Compound, System, Theory, Ga-As distance (bond to the leaving group) [Å], Magnitude of the imaginary frequency [cm-1], Ga-Cl distance (forming bond) [Å], Angle between the forming bond and the bond to the leaving group [degrees]
the first transition state in the aqueous cleavage of the Ga-As bond of Ga(OH)2(H2O)-AsH2 (a cluster model of GaAs) by HCl, "3 further explicit waters, etchant at 1 mol/L, its parts already together, a path on which the metal first binds the new group; at this point: Ga-Cl forms", B3LYP-D4/C-PCM, 2.418, 48, 3.029, 90